First-principles data

formula	symmetry	system	theory	result
Ta3As	Pm-3n	in the unit cell of V3As	PBEsol	calculated Eg 0.0 eV
ZrMoS3Te	P3m1	P = 4 GPa	rVV10	softest optical mode frequency at q = 0 (negative if unstable) 31.70 cm-1
Ge5Si3	P-43m	-	HSE06	calculated Eg 1.1 eV
AcAgOSe	P4/nmm	+1.5% (110) biaxial strain	PBEsol	V/N 21 Å³/atom